Task: estimate the r2SCAN meta-GGA result for LiCdGaF6 [P-31c].
Answer: electron DOS effective mass 0.53 m_e, conduction band effective density of states Nc at room temperature 9.7e+18 cm^-3, splitting between the lowest and second-lowest conduction bands 1.55 eV, effective hole mass 2.2 m_e, DOS effective mass m*_DOS (holes) 13 m_e and hole effective density of states (Nv) at room temperature 1.1e+21 cm^-3

Q: What does r2SCAN+U give for CoGa2TiO6 [R3]?
A: The electron DOS effective mass is 9.3 m_e, the conduction band effective density of states Nc at room temperature is 7.1e+20 cm^-3, the energy distance to the next-lowest conduction band with the same spin orientation is 0.01 eV, the effective hole mass is 7.4 m_e, the DOS effective mass m*_DOS (holes) is 12 m_e and the hole effective density of states (Nv) at room temperature is 1e+21 cm^-3.

Task: estimate the r2SCAN+rVV10 result for KTmTe2 [R-3m].
Answer: electron DOS effective mass 1.4 m_e, conduction band effective density of states Nc at room temperature 4e+19 cm^-3, splitting between the lowest and second-lowest conduction bands 1.83 eV, effective hole mass 0.50 m_e, DOS effective mass m*_DOS (holes) 1.0 m_e and hole effective density of states (Nv) at room temperature 2.5e+19 cm^-3

Q: What does r2SCAN meta-GGA give for CaBiTaO6 [P-31c]?
A: The electron DOS effective mass is 1.2 m_e, the conduction band effective density of states Nc at room temperature is 3.2e+19 cm^-3, the splitting between the lowest and second-lowest conduction bands is 0.00 eV, the effective hole mass is 5.0 m_e, the DOS effective mass m*_DOS (holes) is 11 m_e and the hole effective density of states (Nv) at room temperature is 8.5e+20 cm^-3.

Task: estimate the r2SCAN meta-GGA result for Li3PbF7 [Cm].
Answer: electron DOS effective mass 1.0 m_e, conduction band effective density of states Nc at room temperature 2.5e+19 cm^-3, effective hole mass 4.1 m_e, DOS effective mass m*_DOS (holes) 6.4 m_e, hole effective density of states (Nv) at room temperature 4e+20 cm^-3 and E(VB) − E(VB−1) 0.27 eV

Task: estimate the r2SCAN+rVV10 result for Sr4SiAs4 [P-43n].
Answer: electron DOS effective mass 2.3 m_e, conduction band effective density of states Nc at room temperature 8.9e+19 cm^-3, splitting between the lowest and second-lowest conduction bands 0.00 eV, effective hole mass 1.3 m_e, DOS effective mass m*_DOS (holes) 2.6 m_e and hole effective density of states (Nv) at room temperature 1e+20 cm^-3

Q: What does r2SCAN meta-GGA give for Mg3WO6 [P2_1/c]?
A: The electron DOS effective mass is 2.5 m_e, the conduction band effective density of states Nc at room temperature is 9.8e+19 cm^-3, the splitting between the lowest and second-lowest conduction bands is 0.20 eV, the effective hole mass is 3.7 m_e, the DOS effective mass m*_DOS (holes) is 5.6 m_e and the hole effective density of states (Nv) at room temperature is 3.3e+20 cm^-3.

Q: What does r2SCAN meta-GGA give for K6MgH8 [Fm-3m]?
A: The electron DOS effective mass is 0.69 m_e, the conduction band effective density of states Nc at room temperature is 1.4e+19 cm^-3, the splitting between the lowest and second-lowest conduction bands is 1.37 eV, the effective hole mass is 5.3 m_e, the DOS effective mass m*_DOS (holes) is 10 m_e and the hole effective density of states (Nv) at room temperature is 8e+20 cm^-3.

Q: What does r2SCAN meta-GGA give for Ca7VN6 [Pbcn]?
A: The electron DOS effective mass is 4.9 m_e, the conduction band effective density of states Nc at room temperature is 2.8e+20 cm^-3, the energy distance to the next-lowest conduction band with the same spin orientation is 0.00 eV, the effective hole mass is 5.7 m_e, the DOS effective mass m*_DOS (holes) is 5.6 m_e and the hole effective density of states (Nv) at room temperature is 3.3e+20 cm^-3.